r2SCAN gives SnGaCa (P6<sub>3</sub>/mmc, hexagonal) (cell and coordinates from the r²SCAN meta-GGA) a ballistic conductance per area (across the (0001) plane) of 0.0801 ×10¹⁵ S/m², a ballistic conductance per area (across the (10-10) plane) of 0.0703 ×10¹⁵ S/m², a ballistic conductance per area (across the (11-20) plane) of 0.0680 ×10¹⁵ S/m² and a ballistic conductance per area (across the (10-11) plane) of 0.0716 ×10¹⁵ S/m². RPBE on r2SCAN geometries predicts that a neutral Al vacancy in TiAl3 (I4/mmm) (rich limits set by the pure elements or spontaneous vacancies, ignoring other compounds) (remark: not checked against measurements) has a formation energy (Ti-rich) of 1.76 eV and a formation energy (Al-rich) of 2.28 eV. rev-vdW-DF2//r2SCAN+rVV10 predicts that the reaction Hf(NMe2)4 → C8H23HfN4* + H* (by C-H scission; Hf(NMe2)4 = tetrakis(dimethylamido)hafnium) at a full inhibitor layer of C6H6 (bound by C6H6 → C6H6*; 2.5 per nm²) on bare Ru(0001) (1.57 nm² cell) (remark: not checked against measurements; includes a rearrangement of the surface; the inhibitors move aside, over an unknown barrier) has a transition-state energy (relative to the separated reactants) of 1.07 eV, an activation barrier (from the adsorbed state) of 1.77 eV, a shift of the transition-state energy by the inhibitor (inhibited less uninhibited surface, each at its best site) of 3.91 eV and a reaction energy (from the separated reactants to the adsorbed products) of 0.18 eV. PBE0-D3(BJ)//ωB97X-D3(BJ) gives the gas-phase dissociative ionization e⁻ + Co(CO)(NO)(CNMe) → Co(CO)(CNMe)⁺ + NO + 2 e⁻ (CNMe: methyl isocyanide) (remark: not checked against measurements) a thermochemical threshold energy at 0 K of 7.58 eV. rev-vdW-DF2 gives PhEt adsorbed on Mo(321) (PhEt: ethylbenzene) a shortest bond from adsorbate C to surface Mo of 2.22 Å, a shortest bond from adsorbate H to surface Mo of 2.11 Å, a longest C-C bond length within the adsorbate of 1.53 Å and a C-H bond length within the adsorbate of 1.15 Å. r2SCAN+rVV10 predicts that atomic F adsorbed on hydroxylated monoclinic HfO2(-111), with 2.3 terminal OH and 2.3 bridging OH per nm² (adsorbate surface density 0.76 × 10¹⁸ m⁻²) has a shortest bond from adsorbate F to surface Hf of 2.03 Å and a shortest hydrogen bond (O-H···F, from the surface's H to the acceptor) of 1.65 Å. transition-state theory on HSE06-D3(BJ)//r2SCAN+rVV10 gives the reaction O-H* + Ru(tmm)(CO)3 → O-Ru(CO)3(tmm·H)* (Ru(tmm)(CO)3 = tricarbonyl(trimethylenemethane)ruthenium) at a full inhibitor layer of (dimethylamino)trimethylsilane (bound by SiMe3(NMe2) + H* → SiC3H9* + C2H7N; 3.4 per nm²), less one molecule per cell, on amorphous InGaZnO<sub>4</sub> with 6.9 OH/nm² (in-plane cell area 1.16 nm², pressure of the gas 10 Pa) (remark: not checked against measurements; from a constrained structure, not a true saddle; one patch of a glass that a learned potential made; the slab has a lower form; the true top may be higher; with estimated vibrations) a log10 of the rate constant of the reaction from the adsorbed state in s⁻¹ (250 °C) of -6.1. r2SCAN predicts that the H<sub>i</sub> defect in palladium silicide (Pd<sub>2</sub>Si) (P-62m, hexagonal) (alternative low-energy configuration, H coordinated to 3 Pd and 1 Si, 1.66 Å from the closest Pd site of the defect-free lattice) has a Bader charge of H of -0.12 e and a Bader volume of H of 3.3 Å³.